Simulation summary

rev-vdW-DF2//r2SCAN+rVV10 run on Si(110)-H surface, reaction SnH4(g) + H* → SnH3* + H2(g) (exchange with a surface group; the molecule's Sn atom gives one of its own H atoms to the leaving group, and takes the surface's) at a surface Si atom, 1.25 nm² surface cell (remark: not checked against measurements) finished: adsorption energy before reaction (negative if bound) = -0.18 eV, reaction energy (from the separated reactants to the separated products) = -0.43 eV, reaction energy (from the separated reactants to the adsorbed products, before desorption) = -0.48 eV, desorption energy of the gaseous product = 0.05 eV
r2SCAN+rVV10 run on bare W(110) surface, reaction [C7H5O]* + Hf(NMe2)4 → NMe2* + [C7H5O]Hf(NMe2)3* (Hf(NMe2)4 = tetrakis(dimethylamido)hafnium) at a full inhibitor layer of benzaldehyde (bound by benzaldehyde → C7H5O* + ½ H2; 2.0 per nm²), 1.48 nm² supercell (remark: an unconfirmed saddle) finished: Bader charge of the reacting W atom at the transition state = 0.20 e, Bader charge of the reacting O atom at the transition state = -1.22 e, Bader charge of the reacting Hf atom at the transition state = 2.48 e, Bader charge of the reacting N atom at the transition state = -1.17 e
HSE06 ΔSCF on r2SCAN geometries run on non-crystalline In–Ga–Zn oxide with [In]:[Ga]:[Zn] = 10:1:1, O atom (neighbours In at 2.11 Å (which has 6 O), In at 2.12 Å (6 O), In at 2.14 Å (5 O), In at 2.32 Å (6 O); 3.54 Å from the defect) at an O vacancy (charge +2; the missing O was bonded to 3 In; nearest metals In at 1.9 Å, In at 2.2 Å, In at 2.6 Å, In at 3.5 Å and In at 3.7 Å) (remark: not checked against measurements; a learned potential made the glass; the structure isn't a minimum in HSE06; includes a lasting rearrangement of the glass; without the cell's charged background, about 0.2 eV higher per unit of positive charge) finished: core-level O 1s binding-energy shift (relative to its element's mean in the defect-free film) = 0.43 eV
r2SCAN+rVV10 run on free-standing HfO2 slab (parent phase: polar orthorhombic Pca21, orientation: (011), cation layers: 6), P ∥ c, OH⁻(ads) on the P+ face and H⁺(ads) on the P− face, 1 of each per 37 Å² cell (remark: not checked against measurements) finished: mean bond length of O bound to 2 cations (at the polarization's positive face) = 1.98 Å, mean Bader charge of O bound to 2 cations (at the polarization's positive face) = -1.25 e, mean bond length of O bound to 3 cations (at the polarization's positive face) = 2.09 Å, mean Bader charge of O bound to 3 cations (at the polarization's positive face) = -1.29 e, mean bond length of OH bound to 1 cation (at the polarization's positive face) = 1.93 Å, mean Bader charge of OH bound to 1 cation (at the polarization's positive face) = -0.63 e